Simulation summary

cubic PdZn$_3$ in Pm-3m, (1 1 1) surface, slab thickness = 8.8 Å
functional: OFR2
work function: 4.56 eV